compound	case	theory	remark	scatter (1σ) of the core-level Zn 2p binding-energy shift (over 16 sites) [eV]	core-level Zn 2p binding-energy shift (relative to its element's mean in the defect-free film, mean over the 11 sites where it's bonded to 4 O) [eV]	core-level Zn 2p binding-energy shift (relative to its element's mean in the defect-free film, mean over the 3 sites where it's bonded to 5 O) [eV]
amorphous oxide of Ga and Zn in the atomic ratio 1:1	random atom, defect-free	r²SCAN ΔSCF	not checked against measurements; a learned potential made the glass	0.41	0.11	-0.16